Computed values

Ni2Cu13 (P-1, triclinic), (100) slab, d_slab = 8.1 Å by DFT-PBEsol -> surface energy 2.1 J/m²
zinc orthosilicate (Zn2SiO4) (I-42m, tetragonal), (101) slab, d_slab = 12.1 Å by DFT-PBEsol -> ionization energy 7.2 eV
Rh5Ge3, (100) film, about 14 Å thick by DFT-PBEsol -> lattice constant a 3.979 Å, lattice constant b 10.32 Å, mean distance to the nearest neighbour 2.436 Å, height between the outermost atoms 12.23 Å
Ba5Sr4 (I4/mmm, tetragonal) by PET-MAD-S 1.6 (machine-learned potential) -> formation energy 0.0 eV per atom